Calculated properties

We ran r2SCAN on interstitial C paired with Rh substituting for Cu in Cu (Fm-3m) (108-site cell, d_pair = 1.87 Å, 4 host neighbors in common, CN(C–Cu) = 5) (remark: not checked against measurements) and found that its E_bind (> 0 attractive, < 0 repulsive) is 0.514 eV.